r2SCAN+rVV10 predicts that CoCp(CO)2 adsorbed on fluorinated monoclinic HfO2(-111), with 18.3 F per nm² (coverage 0.76 per nm², intact) (remark: the surface is metastable, as it has a lower form; a bond of the surface opens) has a surface deformation energy of 0.55 eV, a molecular deformation energy on adsorption of 0.07 eV, an adsorbate-slab interaction energy, excluding deformation energies of -1.57 eV and a nonlocal correlation contribution to the adsorption energy (dispersion) of -0.44 eV.